Calculated properties

[r²SCAN] hexagonal SnGdLi (space group P63mc) (remark: the magnetic order is undecided): largest atomic magnetic moment = 7.19 Bohr magnetons, saturation magnetic polarisation J_s = 0.00 T, Fermi-level spin polarization magnitude = 2 %, magnetic energy difference ΔE = E_other − E_FM (lowest-energy other order) = -9 meV per magnetic atom
[r²SCAN] hexagonal PtNi3Mg2 (space group P63/mmc), (10-12) surface plane: surface energy = 1.6 J/m^2
[r²SCAN] rhombohedral Ni9Mg2La (space group R-3m), (02-21) surface plane: surface energy = 1.8 J/m^2
[r²SCANh] trigonal Ta2SrO6 (space group P-31m): calculated band gap E_g = 5.8 eV [expt.: Ta2SrO6 (orthorhombic, Pnma): band gap 4.4 eV]
[r²SCAN] rhombohedral Au3Ti3C2 (space group R-3m): rigidity modulus = 72 GPa, Young modulus = 188 GPa
[r²SCANh] triclinic Ge11Si13As2S52 (space group P1): calculated E_gap with SO coupling = 1.11 eV, ρ_calc = 2.72 g/cm3, E_compound − E_competing phases = 43 meV/atom
[r²SCAN] L10 PtNi, (101) surface plane, slab: large: DFT-r2SCAN adsorption energy of atomic oxygen = 0.63 eV
[r²SCAN+rVV10] monoclinic TaAcO4 (space group C2/c): calculated smallest valence-to-conduction band separation at the same k-point = 4.93 eV